Computed values

Formula & Space group & Method & VRH shear modulus G [GPa] & E_Hill [GPa] & Second-order elastic constant C11 [GPa] & Second-order elastic constant C12 [GPa] & Second-order elastic constant C13 [GPa] & Second-order elastic constant C33 [GPa] \\
\hline
ZnSc₂O₄ & #160 & rigid-ion Morse (force field) & 55.18 & 149.2 & 276.8 & 205.1 & 91.10 & 226.1 \\